DFT results

compound; symmetry; method; result; experiment
Ba2Cu2SO4Se2; C2, #5; r²SCAN; "ρ 5.43 g/cm^3; formation energy with respect to competing phases 78 meV/atom; cohesive energy Ec 4.58 eV per atom"; -
PrSbTe; P4/nmm; r²SCAN; "ρ 7.04 g/cm^3; formation energy with respect to competing phases -90 meV/atom; Fermi-level density of states 0.23 per eV per atom"; -
Ga5NiSc; P4/mmm, #123; r²SCAN; "ρ 6.73 g/cm^3; formation energy with respect to competing phases -7 meV/atom; cohesive energy Ec 3.73 eV per atom; Fermi-level density of states 0.34 per eV per atom"; -
Co8Ga7Ge5; P3m1; r²SCAN; "ρ 8.23 g/cm^3; formation energy with respect to competing phases 38 meV/atom; cohesive energy Ec 3.97 eV per atom; Fermi-level density of states 0.57 per eV per atom"; -
ReMo2Ca2TlO12; C2/c, #15; r²SCAN; "ρ 5.47 g/cm^3; formation energy with respect to competing phases 22 meV/atom; cohesive energy Ec 5.65 eV per atom"; -
TaHg2F6; P-31c, #163; r²SCAN+rVV10; "ρ 7.97 g/cm^3; formation energy with respect to competing phases 20 meV/atom; cohesive energy Ec 4.35 eV per atom; Fermi-level density of states 0.06 per eV per atom"; -
MgK2SiTe2Se2; P-42_1m, #113; r²SCAN+rVV10; "ρ 3.86 g/cm^3; formation energy with respect to competing phases 11 meV/atom; cohesive energy Ec 3.40 eV per atom"; -
Cs2S; R-3m, #166; r²SCAN+rVV10; "ρ 2.93 g/cm^3; formation energy with respect to competing phases 180 meV/atom; cohesive energy Ec 2.64 eV per atom"; Cs2S (Pnma): density = 4.19 g/cm³ (direct density measurement), cohesive energy = 2.74 eV per atom (heats of formation)
PbPtY; P-62m, #189; PBEsol; "ρ 12.32 g/cm^3; Fermi-level density of states 0.42 per eV per atom"; -
TaSc6Te7I7; P3, #143; r²SCAN+D4; "ρ 5.32 g/cm^3; formation energy with respect to competing phases 66 meV/atom"; -
Al8Mn5; C2/m, #12; r²SCAN; "ρ 4.45 g/cm^3; formation energy with respect to competing phases -1 meV/atom; cohesive energy Ec 3.74 eV per atom; Fermi-level density of states 0.30 per eV per atom"; -
Ba4MnRh4Cu; P2/m; r²SCAN; "ρ 5.60 g/cm^3; formation energy with respect to competing phases 34 meV/atom; cohesive energy Ec 3.93 eV per atom; Fermi-level density of states 0.63 per eV per atom"; -